DFT results

formula & symmetry & system & functional & remark & heat of formation [eV per atom] \\
\hline
tetragonal Cs$_{2}$NiH$_{5}$ & P4/mmm, tetragonal & - & rMS-RPBEl & doubtful: it includes the strain energy of another functional's geometry & -0.05 \\
rhombohedral La$_{2}$OSeF$_{2}$ & R-3m, rhombohedral & - & r2SCAN meta-GGA & - & -3.81 \\
orthorhombic Fe$_{3}$Ni & Cmmm, orthorhombic & - & DFT-LDA & - & 0.03 \\
orthorhombic La$_{4}$GePTe$_{2}$ & Imma, orthorhombic & Imma order with 46% unlike pairs & SOGGA & doubtful: it includes the strain energy of another functional's geometry & -1.42 \\
orthorhombic CuSnZn$_{2}$O$_{4}$ & Pmm2, orthorhombic & - & WC & doubtful: it includes the strain energy of another functional's geometry & -1.03 \\
In6AlP5Sb2 & R3m & - & MACE-MPA-0+D3(BJ) (machine-learned potential) & - & -0.11 \\
hexagonal Sc$_{6}$RuTe$_{2}$ & P-62m, hexagonal & - & r2SCAN meta-GGA & - & -0.81 \\
Sr2CaIrO6 & P21/c & - & DFT-LDA & not the ground state; doubtful: it includes the strain energy of another functional's geometry & -2.62 \\
Zr3TiN & Pm-3m & - & DFT (PBEsol) & - & -0.79 \\
NiMo & Pm-3m & - & DFT-LDA & - & 0.27 \\
trigonal BaOsGeO$_{6}$ & P-31c, trigonal & - & DFT (PBEsol) & - & -1.78 \\
Rb$_2$KCs$_3$S$_6$ & Imm2 & - & PBEsol+D3 & doubtful: it includes the strain energy of another functional's geometry & -1.20 \\
monoclinic PbCdSn$_{2}$Se$_{4}$ & P2/m, monoclinic & - & DFT-LDA & - & -0.44 \\
orthorhombic CrRu$_{3}$ & Pmmn, orthorhombic & - & HSE06 hybrid DFT & - & 0.33 \\
rhombohedral ordered Ge$_{1.5}$Si$_{1.5}$C$_{2}$ & R3m, rhombohedral & - & r2SCAN meta-GGA & - & 0.64 \\
Ta3W2 & I4/mmm & - & HSE06 hybrid DFT & - & -0.08 \\
TaPdCuIn & F-43m & - & r2SCAN meta-GGA & - & -0.09 \\
rhombohedral Sb$_{4}$Te$_{3}$ & R-3m, rhombohedral & - & r2SCAN+D3(BJ) & - & -0.09 \\
monoclinic PtPdCo$_{6}$Si$_{4}$ & Pm, monoclinic & - & PET-OMat-S (machine-learned potential) & - & -0.45 \\
cubic ZrPt$_{2}$In & Pm-3m, cubic & - & PET-OMAD-S (machine-learned potential) & - & -0.78 \\
HfVSn3S10 & P3m1 & - & r2SCAN+D3(BJ) & - & -0.90 \\
monoclinic Cd$_{3}$Be$_{2}$STe$_{4}$ & Cm, monoclinic & - & PET-OMAD-S (machine-learned potential) & - & -0.40 \\
tetragonal Li$_{2}$SrNb$_{2}$O$_{7}$ & I4/mmm, tetragonal & - & SevenNet-0 (machine-learned potential) & - & -2.64 \\
rhombohedral Pt$_{3}$SeS$_{5}$ & R3, rhombohedral & - & HSE06+D3(BJ) & doubtful: it includes the strain energy of another functional's geometry & -0.49 \\